Computed values

CuTiO3 [P-1], at 300 K
functional: r²SCAN
median group velocity of heat-carrying phonons along the direction of highest thermal conductivity: 2.8 km/s
median relaxation time τ of the heat carriers in the direction of maximum thermal conductivity: 13 ps

Ba2Cu3O5 [Cmmm], at 300 K
functional: r²SCAN
median heat-carrier speed in the least thermally conductive direction: 1.7 km/s
median lifetime of heat-carrying phonons along the direction of lowest thermal conductivity: 7.0 ps

monoclinic Cu2HfTe3 [#12], calculated at 600 K
functional: r²SCAN
median heat-carrier speed in the least thermally conductive direction: 1.2 km/s
median lifetime of heat-carrying phonons along the direction of lowest thermal conductivity: 16 ps

monoclinic KLiMnO2 [#12], calculated at 300 K
functional: r2SCAN+U
median group velocity of heat-carrying phonons along the direction of highest thermal conductivity: 1.8 km/s
median relaxation time τ of the heat carriers in the direction of maximum thermal conductivity: 2.1 ps

β-GaS [#194], calculated at 300 K
functional: r2SCAN+rVV10
median heat-carrier speed in the least thermally conductive direction: 1.5 km/s
median lifetime of heat-carrying phonons along the direction of lowest thermal conductivity: 73 ps

orthorhombic BaSn2S5 [#56], calculated at 600 K
functional: r2SCAN+rVV10
median heat-carrier speed in the least thermally conductive direction: 1.5 km/s
median lifetime of heat-carrying phonons along the direction of lowest thermal conductivity: 8.8 ps

rhombohedral KSb(PO4)2 [#148], calculated at 300 K
functional: r²SCAN
median group velocity of heat-carrying phonons along the direction of highest thermal conductivity: 2.1 km/s
median relaxation time τ of the heat carriers in the direction of maximum thermal conductivity: 3.4 ps

monoclinic RhTeCl [#12], calculated at 300 K
functional: r2SCAN+rVV10
median heat-carrier speed in the least thermally conductive direction: 0.75 km/s
median lifetime of heat-carrying phonons along the direction of lowest thermal conductivity: 30 ps

BaSrAs4 [Pm], at 300 K
functional: r2SCAN+rVV10
median group velocity of heat-carrying phonons along the direction of highest thermal conductivity: 1.6 km/s
median relaxation time τ of the heat carriers in the direction of maximum thermal conductivity: 6.1 ps

monoclinic ScV2O6 [#8], calculated at 300 K
functional: r2SCAN+U
median heat-carrier speed in the least thermally conductive direction: 1.8 km/s
median lifetime of heat-carrying phonons along the direction of lowest thermal conductivity: 2.4 ps

Ba2LaMnSe5 [Cmc21], at 300 K
functional: r2SCAN+rVV10
median group velocity of heat-carrying phonons along the direction of highest thermal conductivity: 1.5 km/s
median relaxation time τ of the heat carriers in the direction of maximum thermal conductivity: 8.0 ps

orthorhombic RbEuSiS4 [#19], calculated at 600 K
functional: r2SCAN+rVV10
median heat-carrier speed in the least thermally conductive direction: 1.2 km/s
median lifetime of heat-carrying phonons along the direction of lowest thermal conductivity: 7.0 ps

hexagonal MoBr3 [#193], calculated at 300 K
functional: r2SCAN+U+rVV10
median heat-carrier speed in the least thermally conductive direction: 0.87 km/s
median lifetime of heat-carrying phonons along the direction of lowest thermal conductivity: 7.6 ps

Hf2SeS3 [P-3m1], at 600 K
functional: r2SCAN+rVV10
median group velocity of heat-carrying phonons along the direction of highest thermal conductivity: 2.4 km/s
median relaxation time τ of the heat carriers in the direction of maximum thermal conductivity: 14 ps

triclinic VBr3 [#2], calculated at 600 K
functional: r2SCAN+U+rVV10
median heat-carrier speed in the least thermally conductive direction: 1.1 km/s
median lifetime of heat-carrying phonons along the direction of lowest thermal conductivity: 6.4 ps

trigonal Nb2C [#164], calculated at 300 K
functional: r²SCAN
median group velocity of heat-carrying phonons along the direction of highest thermal conductivity: 2.0 km/s
median relaxation time τ of the heat carriers in the direction of maximum thermal conductivity: 44 ps

tetragonal La2Zn2SbAsO2 [#99], calculated at 600 K
functional: r²SCAN
median group velocity of heat-carrying phonons along the direction of highest thermal conductivity: 1.9 km/s
median relaxation time τ of the heat carriers in the direction of maximum thermal conductivity: 4.0 ps

BaRhRuO6 [P312], at 600 K
functional: r²SCAN
median heat-carrier speed in the least thermally conductive direction: 1.7 km/s
median lifetime of heat-carrying phonons along the direction of lowest thermal conductivity: 4.9 ps

orthorhombic GeS, calculated at 300 K
functional: r2SCAN+rVV10
median group velocity of heat-carrying phonons along the direction of highest thermal conductivity: 1.9 km/s
median relaxation time τ of the heat carriers in the direction of maximum thermal conductivity: 9.8 ps

rhombohedral CdMn3Br8 [#166], calculated at 300 K
functional: r2SCAN+U+rVV10
median group velocity of heat-carrying phonons along the direction of highest thermal conductivity: 1.5 km/s
median relaxation time τ of the heat carriers in the direction of maximum thermal conductivity: 9.6 ps

Ba2TaMoN5 [Cmc21], at 300 K
functional: r²SCAN
median group velocity of heat-carrying phonons along the direction of highest thermal conductivity: 1.7 km/s
median relaxation time τ of the heat carriers in the direction of maximum thermal conductivity: 4.5 ps

orthorhombic Hg(OH)F [#19], calculated at 300 K
functional: r²SCAN
median group velocity of heat-carrying phonons along the direction of highest thermal conductivity: 1.8 km/s
median relaxation time τ of the heat carriers in the direction of maximum thermal conductivity: 8.5 ps

CsUO3Cl [P21/m], at 300 K
functional: r²SCAN
median heat-carrier speed in the least thermally conductive direction: 0.99 km/s
median lifetime of heat-carrying phonons along the direction of lowest thermal conductivity: 11 ps

tetragonal ThOTe [#129], calculated at 600 K
functional: r2SCAN+rVV10
median heat-carrier speed in the least thermally conductive direction: 1.1 km/s
median lifetime of heat-carrying phonons along the direction of lowest thermal conductivity: 5.2 ps